With HSE06 hybrid DFT, we obtain for the Y-Sn pair (Y_Hf–Sn_Hf) in monoclinic hafnium dioxide in P21/c (charge +1, spin 1, about C1 symmetry, nucleus: Hf with 7 O at 2.01 to 2.34 Å, 3.8 Å from the atom with the most spin) a Voronoi atomic spin population ρ of -0.016 electrons, a local s-channel spin population (PAW-sphere projection) of -0.001 electrons, a p contribution to the site's PAW-sphere spin magnetisation of -0.001 electrons and a Nd↑ − Nd↓ in the atom's PAW sphere of -0.016 electrons.